With HSE06-D3(BJ)//r2SCAN+rVV10, we obtain for the reaction Hf(NMe2)4 → Hf(NMe2)3* + NMe2* (dissociative adsorption) on bare AlN(10-10) (0.93 nm² cell) (remark: r2SCAN+rVV10 missed its lab check on barriers; a barrierless path may exist; a higher saddle may lie on the way; a lower path may exist; crowded by its periodic images; the saddle covers only a later part of the step) an activation barrier (from the start of the path) of 0.29 eV, a transition-state energy (relative to the separated reactants) of -5.56 eV and a reverse barrier of 0.19 eV.
Calculations on the etch step *SnF + *O + HF(g) + HF(g) → *SnF-F + *O-H + HF(g) (HF splitting its H-F bond over SnF and O, with a second HF as the proton's relay) on fluorinated rutile SnO2(110), with 4.7 terminal F and 4.7 bridging F per nm² (1.29 nm² cell) with RPBE//r2SCAN+rVV10 (remark: not checked against measurements; a higher saddle may lie on the way; sensitive to the slab's thickness; the saddle covers only a later part of the step) yield an activation barrier (from the adsorbed state) of 1.69 eV and a transition-state energy (relative to the separated reactants) of 1.59 eV.